compound	case	theory	remark	log10(reaction probability per collision from the gas) at 300 °C, site blocking by the layer ignored
O$_2$* → 2 O* on PF$_3$-precovered Ru(0001) (2.9 PF$_3$/nm²)	1.02 nm² cell	harmonic transition-state theory on optB88-vdW//rev-vdW-DF2	the same calculation in rev-vdW-DF2 missed its lab check on clean surfaces' barriers; any barrier to entering the layer is left out; the saddle is mainly another motion than the bond's breaking	0.0
elementary step HCOOH* → HCOO* + H* on I-covered Mo(110) with 5.3 preadsorbed I atoms per nm²	1.12 nm² cell	harmonic transition-state theory on rev-vdW-DF2	this method missed its lab check on clean surfaces' barriers; the layer rearranges into a higher form than its reference, and a lower one may exist; any barrier to entering the layer is left out	0.0
loss of one H atom from adsorbed Ir(CH$_2$CHCH$_2$)(CO)$_3$ to the Ir(211) surface, leaving Ir(CH$_2$CHCH)(CO)$_3$* and H*, at a NH precoverage of 7.7 per nm²	1.82 nm² cell	harmonic transition-state theory on RPBE//rev-vdW-DF2	the barrier may be far too high, as the path may not begin at the reactant's lowest pose; the barrier may be far too high, as the top wasn't joined to the reactant; no saddle, as the path falls straight to the products; may be too fast, as any rise to the separated fragments isn't counted; further bonds break past the saddle	-16.2
the reaction HCOOH* → CHOH* + O* on Rh(211) precovered with 1.7 (EtCp) per nm²	1.78 nm² cell	harmonic transition-state theory on rev-vdW-DF2	this method missed its lab check on clean surfaces' barriers; any barrier to entering the layer is left out	-3.2